Computed values

## MoN5Zr4 in R-3m
PBEsol+DMFT results
largest paramagnetic-state d-shell local moment at long times: 0.353 μ_B
maximum instantaneous local moment of a d shell: 1.715 μ_B
quasiparticle mass enhancement: 1.139

## Pt3Ru in Pm-3m
PBEsol+DMFT results
largest paramagnetic-state d-shell local moment at long times: 0.396 μ_B
maximum instantaneous local moment of a d shell: 1.655 μ_B
quasiparticle mass enhancement: 1.148

## Mn3NP in Cmcm
PBEsol+DMFT results
largest paramagnetic-state d-shell local moment at long times: 1.802 μ_B
maximum instantaneous local moment of a d shell: 2.536 μ_B

## CV2 in P-3m1, under biaxial strain of -2% in the (11-20) plane
PBEsol+DMFT results
largest paramagnetic-state d-shell local moment at long times: 0.109 μ_B
maximum instantaneous local moment of a d shell: 1.761 μ_B
quasiparticle mass enhancement: 1.191

## MnRh5 in P4/mmm
PBEsol+DMFT results
largest paramagnetic-state d-shell local moment at long times: 2.552 μ_B
maximum instantaneous local moment of a d shell: 3.054 μ_B

## ClCoS in C2/m
PBEsol+DMFT results
largest paramagnetic-state d-shell local moment at long times: 0.047 μ_B
maximum instantaneous local moment of a d shell: 1.308 μ_B

## GeMn2Rh3 in P-3m1, at 6 GPa
PBEsol+DMFT results
largest paramagnetic-state d-shell local moment at long times: 3.837 μ_B
maximum instantaneous local moment of a d shell: 3.954 μ_B

## NbAl3 in Pm-3m
PBEsol+DMFT results
largest paramagnetic-state d-shell local moment at long times: 0.117 μ_B
maximum instantaneous local moment of a d shell: 1.704 μ_B
quasiparticle mass enhancement: 1.070

## Ni5Pd in P-62m
PBEsol+DMFT results
largest paramagnetic-state d-shell local moment at long times: 0.403 μ_B
maximum instantaneous local moment of a d shell: 1.044 μ_B
quasiparticle mass enhancement: 2.494

## Ta4CrW3N4 in I4mm
PBEsol+DMFT results
largest paramagnetic-state d-shell local moment at long times: 0.099 μ_B
maximum instantaneous local moment of a d shell: 1.841 μ_B
quasiparticle mass enhancement: 1.056

## WMoTe4 in Amm2
PBEsol+DMFT results
largest paramagnetic-state d-shell local moment at long times: 0.000 μ_B
maximum instantaneous local moment of a d shell: 1.780 μ_B

## CoGeIrSc in F-43m, at 10 GPa
PBEsol+DMFT results
largest paramagnetic-state d-shell local moment at long times: 0.746 μ_B
maximum instantaneous local moment of a d shell: 1.499 μ_B
quasiparticle mass enhancement: 2.334